Computed values

Crystal	System	Theory	Remark	Transition level above valence band of 4H-SiC (+2/+1) [eV]	Transition level above valence band of 4H-SiC (-1/-2) [eV]
a Si dangling bond (backed by three C) with N in place of the Si near the interface of SiO2 on the polar faces of 4H-SiC	0.8 Å into the 4H-SiC from interface 1, the Si face, (0001), of 4H-SiC against SiO2	HISS	one site in one model; one charge is only metastable; the same calculation in HSE06 missed its lab check	-0.32	3.74